Compound & Symmetry & System & Method & Total spin magnetic moment of the cell [μ_B] & Largest on-site spin moment [μ_B] \\
\hline
monoclinic magnesium tungstate & - & point defect Ag$_{W}$, 1 out of 4 & mBJ & 1 & 0.699 \\
YLiB$_4$H$_{16}$ & No. 111 & point defect Vac$_{H}^{×}$ (site 1 of 3), cell size N$_{atoms}$ = 44 & r²SCAN+rVV10 & 1 & 0.311 \\